## diffusion of cobalt atoms along the Σ9 coincidence-site-lattice symmetric tilt boundary (221)[1-10] in fcc copper
RPBE results
remark: the same calculation in r2SCAN missed its lab check
Em of the substitutional Co–Cu vacancy pair along [1-10]: 0.26 eV
Em of the substitutional Co–Cu vacancy pair along [11-4]: 0.26 eV
Co interstitial(cy) migration barrier along [1-10]: 0.50 eV
Co interstitial(cy) migration barrier along [11-4]: 0.50 eV